Simulation summary

r2SCAN ΔSCF on HSE06 geometries predicts that an In atom (bonded to 5 O at 2.05 to 2.18 Å; 2.5 Å from the defect's centre; 5.0 Å into the amorphous In3GaZn2O8 from the interface) at an O vacancy with added F (charge +1; 2.6 Å into the amorphous In3GaZn2O8 from the interface) in a stack of non-crystalline Al2O3 layer over a non-crystalline In3GaZn2O8 underlayer (remark: atoms' shifts narrowly missed their lab check; one small model of the interface) has an In 3d binding energy shift relative to the average inside the defect-free amorphous In3GaZn2O8 of 0.33 eV.

PBE0-D3(BJ)//ωB97X-D3(BJ) gives gaseous Bi(OH)3 (name: trihydroxobismuth) (remark: not checked against measurements) a vertical IE of 10.24 eV, an IP_ad of 9.78 eV, an EA_adiab of 0.60 eV and an anion vertical electron detachment energy (VEDE) of 2.20 eV.

r²SCAN predicts that boron impurity at the CSL Σ3 (112)[1-10] symmetric tilt boundary in face-centred cubic rhodium (one Rh atom replaced by solute per 0.71 nm² of GB, 0.5 Å from the boundary plane) (remark: this method missed its lab check; the solute relaxes over 1 Å off that site) has a solute binding energy relative to an interstitial site in bulk Rh, negative if bound of 0.44 eV.

RPBE on r2SCAN geometries gives one impact of a neutral 25 eV Ne atom on bare monoclinic HfO2(-111) (incident along the normal, aimed at a point 0.1 Å from the highest Hf atom, on a line that passes 1.69 Å from O at the top and 0.10 Å from Hf 0.9 Å below the top, slab at 0 K, at the moment of the greatest force on the projectile) (remark: not checked against measurements; one trajectory, not a mean) an E_pot relative to the resting slab plus the isolated projectile of 23.13 eV.

LAK + a wind-force scattering model gives the jump of one matrix nickel atom into an adjacent vacant nickel site in NiAl [Pm-3m] (2.86 Å hop along (1, 0, 0) in fractional coordinates) (remark: the same calculation in r2SCAN missed its lab check; its sign is often wrong in transition metals) an electromigration wind-force coefficient K, Z*_wind × ρ, with j parallel to the jump vector (negative = force in the direction of electron flow) of -153 μΩ cm.

r2SCAN + one-dimensional multiphonon theory with HSE06 coupling gives W at the Ga position (W_{Ga}) in β-Ga2O3 [C2/m] (Ga site in a shell of 6 O, mean radius 2.00 Å, charge states +1 and 0 with net moments of 2 μB and 3 μB respectively) (remark: one charge would lose its carrier to a band; from an extrapolated curve; other routes probably dominate; such values missed their lab check badly, and real capture can be far faster) a direct MPE electron capture cross section at 300 K (initial charge +1) of 4.9e-19 cm².

r²SCAN gives Al at the Σ7 (111) twist grain boundary in fcc Cu (one solute atom per 1.16 nm²) (remark: not checked against measurements) a free-surface segregation energy, ΔE_seg^FS, relative to substitutional solute in bulk Cu, for the lowest-energy site on either fracture surface (negative = segregation favored) of -0.19 eV.

r2SCAN+rVV10 predicts that the 180° domain wall on the (31-40) plane in wurtzite CuBr (stepped IDB* (a kink each 3½ cells), propagating through movement of those kinks, under +3% c-plane biaxial strain) (remark: this method missed its lab check) has an expansion normal to the domain wall of -4 pm.

scalar-relativistic ωB97M-V gives a pair of neutral F and Se atoms in vacuum (zero of energy at infinitely separated atoms, lowest electronic state obtained) (remark: not checked against measurements) an interaction energy at a separation of 1 Å of 39.07 eV, an interaction energy at a separation of 1.1 Å of 20.33 eV, an interaction energy at a separation of 1.2 Å of 9.470 eV, an interaction energy at a separation of 1.3 Å of 3.227 eV, an interaction energy at a separation of 1.4 Å of -0.296 eV and an interaction energy at a separation of 1.5 Å of -2.198 eV.

rev-vdW-DF2//r2SCAN+rVV10 predicts that the etch step *Mg + *OH + HCl(g) → *Mg-Cl + H2O(g) (HCl turning OH into H2O) on hydroxylated MgO(111), with 13.1 bridging OH per nm² (simulation cell of 0.91 nm²) (remark: not checked against measurements) has a ΣE(isolated products) − ΣE(isolated reactants) of -0.34 eV, an energy of reaction from infinitely separated reactants to surface-bound products prior to desorption of -0.79 eV and a desorption energy of the gas-phase product of 0.45 eV.

r2SCAN with semicore states gives an O atom (bonded to 3 Ga at 1.86 to 1.90 Å) (the highest in coupling of 3 such) in amorphous Ga-Zn oxide (Ga:Zn = 5:1) (defect-free, quenched sample 2) (remark: such values missed their lab check; a learned potential made the glass) an oxygen-17 quadrupolar coupling C_Q of 5.52 MHz.

PBE0-D3(BJ)//ωB97X-D3(BJ) gives the gas-phase dissociative electron attachment e⁻ + AsH2(OEt) → AsH(OEt) + H⁻ (remark: not checked against measurements) a thermochemical onset at 0 K of 2.29 eV.

r²SCAN gives P at the Si position (P_{Si}) in HfSiO4 [I41/amd] (overall spin moment 1 μB when the defect charge is 0, 0 μB when it is -1) (remark: one charge is never the lowest (negative U); it has rearranged away from the named sites; one vibration describes it poorly; such values missed their lab check) a S (q = 0, from the q = -1 geometry) of 44, a ħω_eff, charge state q = 0, along the 0/-1 configuration coordinate of 64 meV, a S (q = -1, from the q = 0 geometry) of 39, a ħω_eff, charge state q = -1, along the 0/-1 configuration coordinate of 49 meV and a full width at half maximum of the emission band at 0 K for hole capture at charge -1 of 0.52 eV.

HSE06 on r2SCAN geometries predicts that an O atom (bonded to 3 Ga; 2.33 Å from the defect) at interstitial H (charge +1; as a hydroxyl; nearest metals Ga at 2.4 Å, Ga at 2.5 Å, Ga at 2.5 Å, Ga at 2.6 Å and Zn at 2.8 Å) in reduced-density amorphous InGaZnO4 (ρ = 5.24 g cm⁻³) (remark: such values missed their lab check; a learned potential made the glass) has an oxygen-17 quadrupolar coupling C_Q of 6.32 MHz.

ωB97M-V/SMD//B3LYP-D4 with no outer waters gives aqueous [Hf(C2H6O7P2)(H2O)6]²⁺ (square antiprismatic, singlet, ligand bound by 2 phosphoryl O, protonated at alcohol O and phosphoryl O ×2; ligand, in any protonation state: 1-hydroxyethane-1,1-diphosphonate) an energy of the highest occupied molecular orbital of -10.347 eV, an E_LUMO (possibly a diffuse state) of 0.341 eV, a ΔG_solv (implicit solvent) of -1052.8 kJ mol⁻¹ and an electric dipole moment μ (centre-of-mass origin) of 28.14 D.

HSE06 at r2SCAN's lattice gives C at the O position complexed with N at the O position (C_{O}–N_{O}) in alpha-Al2O3 (defect charge +3, C1 point symmetry) a carbon–nitrogen bond distance in the defect center of 1.285 Å.

PBEsol predicts that sulfur atoms randomly occupying nitrogen lattice sites in HfN [Fm-3m] (concentration 24% on the nitrogen sublattice, 12.0 per 100 sites overall) has an rms displacement u_rms of atoms from their lattice sites of 0.19 Å and a largest principal strain against the perfect crystal at equal volume (in any cell, uncertain by up to 2 points) of 0.6 %.

HSE06 predicts that substitutional Ga complexed with substitutional In (Ga_{Si}–In_{Si}) in Si (charge -1, spin 1/2, about C3v symmetry, nucleus: In with 3 Si at 2.52 Å and 1 Ga at 2.68 Å, part of the defect, 2.68 Å from the atom with the most spin) (remark: the isotropic part lacks core polarization) has a ¹¹⁵In hyperfine A-tensor eigenvalue with the smallest absolute value of -21.9 MHz, a principal ¹¹⁵In hyperfine coupling constant of intermediate magnitude of -21.9 MHz and a ¹¹⁵In hyperfine A-tensor eigenvalue with the largest absolute value of 374 MHz.

harmonic free energies on r2SCAN+rVV10//rev-vdW-DF2 predicts that an adlayer of atomic I on Pt(111) (1.29 nm² cell) (remark: rough, and ignores reactions) has an equilibrium coverage at 300 °C and 10 Pa I2 of 6.2 per nm² and an equilibrium coverage at 400 °C and 10 Pa I2 of 6.2 per nm².

scalar-relativistic CCSD(T) predicts that a pair of neutral S and Ru atoms in vacuum (lowest state identified, atoms colliding head-on, vs. initial relative kinetic energy) (remark: not checked against measurements; less sure, as one determinant describes the pair poorly) has a minimum internuclear distance at a collision energy of 300 eV of 0.786 Å.

vdW-DF2 gives atomic F adsorbed on Ru(0001), with a full layer of H in fcc hollows (coverage 0.99 per nm²) (remark: not checked against measurements; at best metastable, as a reacted form is lower in r2SCAN+rVV10) an adsorption energy, defined as E(adsorbate/surface) − E(surface) − E(free adsorbate) of -2.89 eV and an adsorption energy with respect to 1/2 F2(g) of -1.98 eV.

a collision-limit estimate on ωB97M-V//PBE0-D3(BJ) with Lindemann falloff predicts that the gas-phase reaction WOI → WO + I (remark: not checked against measurements; spin-orbit coupling is treated only roughly; a ground state's spin is unsure) has a log10(k_max / s⁻¹) at 300 °C in 100 Pa N2, with k_max an upper bound on the rate constant of -16.3.

unimolecular rate theory on CCSD(T)//PBE0-D3(BJ) predicts that gaseous CH3CCN(CH3)CH3 (10 Pa diluted in 100 Pa N2) (remark: the same calculation in ωB97M-V missed its lab check on main-group rates; faster routes may be missing) has a decadic logarithm of the maximum total rate coefficient for single-step unimolecular decomposition in s⁻¹ at 100 °C of -19.3, a decadic logarithm of the maximum total rate coefficient for single-step unimolecular decomposition in s⁻¹ at 200 °C of -11.1, a decadic logarithm of the maximum total rate coefficient for single-step unimolecular decomposition in s⁻¹ at 300 °C of -5.9, a decadic logarithm of the maximum total rate coefficient for single-step unimolecular decomposition in s⁻¹ at 400 °C of -2.2 and a T at which k_uni,max = 0.01 s⁻¹ (upper bound, all one-step unimolecular decomposition channels) of 405 °C.

RPBE ΔSCF on r2SCAN+rVV10 geometries predicts that a C atom (bonded to 2 H and 2 C; C-C 1.51 to 1.52 Å) of intact adsorbed BuSH on clean (111) surface of iridium (adsorbed at a surface density of 0.98 × 10¹⁴ per cm²) (remark: not checked against measurements) has a core-level C 1s binding-energy shift (relative to C bonded to 2 H and 2 C in gaseous BuSH, 1.52 and 1.53 Å from its heavy neighbours, after adding the adsorbate-free surface's work function) of -0.90 eV.

r2SCAN-D4//PBE0-D3(BJ) gives the gas-phase reaction GaMe2(NHiPr) → GaMe2(NH2) + propene (remark: not checked against measurements) a one-step activation enthalpy at 298 K of 281.2 kJ mol⁻¹.

r²SCAN gives Cu substituting for Co at the coincidence interface of Si-terminated CoSi2(111) with Ta-terminated WC-type TaN(0001) (1 solute per 0.86 nm², 7:12 surface unit cell match, twist angle 10.9°, TaN strain -2.2% and -2.2%) (remark: not checked against measurements; an idealized interface, with no sites tried inside the TaN; the conductor would break within itself first) an E_seg^FS, substitutional solute from bulk CoSi2 to the CoSi2 fracture surface (negative = bound) of -0.57 eV.

ωB97X-D3(BJ) gives the gas-phase reactant complex for Mo(CO)5 + Si(NH2)(OSiH3)3 → MoH(NHSi(OSiH3)3)(CO)5 (singlet; second reactant: a molecular model of an amino group on oxide; surface modeled: silicon oxynitride) a ΔS with respect to the free reactants at 298 K and 1 bar of -192.2 J/(mol K) and a Σq_Hirshfeld (atoms of reactant 1) of -0.13 e.

r2SCAN on HSE06 geometries predicts that Al at the Si position complexed with C at the Si position (Al_{Si}–C_{Si}) in alpha-quartz SiO2 (charge +1, spin 1, about C1 symmetry, nucleus: O with 1 Si at 1.60 Å and 1 Al at 1.68 Å, 5.17 Å from the atom with the most spin) has a ¹⁷O quadrupole coupling constant of -3.06 MHz and a site spin magnetisation (Voronoi-cell integration) of 0.116 electrons.

transition-state theory on r2SCAN+rVV10 predicts that the reaction Si-O + H2O → Si-OH + H-O of one molecule with one Si-O bond in amorphous phase of ZrSiO4 (at one 1.67 Å bond chosen for a low-energy saddle point, where the Si under attack has 4 O neighbours and the leaving O has 1 Si and 2 Zr, its other bonds lying at 98° and 105° to this one) (remark: not checked against measurements; a learned potential made the glass; other bonds change too; may be several orders of magnitude too high; the search is unsure in glasses with a metal; rough, as the saddle's unstable mode wasn't resolved; no tunnelling or back reaction) has a base-10 logarithm of the per-bond reaction rate in s⁻¹ under equilibrium with the gas phase (p = 1 bar, T = 25 °C) of 1.4.

r²SCAN predicts that an In atom (neighbours O at 2.09, 2.09, 2.20, 2.21, 2.24 and 2.33 Å; nearest metal Ga at 3.07 Å; 4.95 Å from the defect) at an O vacancy (charge +1; the missing O was bonded to 1 Ga and 2 Zn; nearest metals Zn at 1.6 Å, Ga at 1.8 Å, Zn at 2.4 Å, Zn at 2.6 Å and Ga at 2.8 Å) in amorphous In-Ga-Zn-O (In:Ga:Zn = 1:3:6) (remark: a learned potential made the glass; this form is never the stable one in HSE06) has an atomic s spin population ρs in the PAW sphere of 0.001 electrons, a p spin population ρp inside the atom's PAW sphere of 0.001 electrons and a d-orbital spin population in the atom's PAW sphere of 0.001 electrons.

harmonic transition-state theory on RPBE//rev-vdW-DF2 gives SiBrI2* → SiBrI* + I* on the Si-terminated (10-11) surface of hexagonal MoSi2 (remark: the surface itself rearranges) a log10 of the forward rate constant in s⁻¹ at 200 °C of 12.0, a log10 of the forward rate constant in s⁻¹ at 300 °C of 12.2, a log10 of the forward rate constant in s⁻¹ at 400 °C of 12.3 and a log10 of the site-normalized backward rate constant in s⁻¹ at unit coverages, 300 °C of 5.0.

rev-vdW-DF2 gives the (100) facet of TiN, N/Ti-terminated, with adsorbed CO (in-plane cell area 1.07 nm²) (remark: not checked against measurements; a forced packing, past saturation) an E_ads per adsorbate at 12.1 nm⁻² (average, negative = bound) of -0.64 eV and an E_ads per adsorbate at 13.0 nm⁻² (average, negative = bound) of -0.52 eV.